DFT results

amorphous 78.6Al₂O₃–21.4HfO₂ (mol%) | r2SCAN+rVV10 (remark: a learned potential made the glass) | mean Born charge (Al): 2.81 e | mean Born charge (Hf): 4.46 e | mean Born charge (O): -1.93 e
amorphous As₁₁Sb₁₀Se₇₉ | r2SCAN+rVV10 (remark: a learned potential made the glass) | mean Born charge (As): 1.62 e | mean Born charge (Sb): 2.89 e | mean Born charge (Se): -0.59 e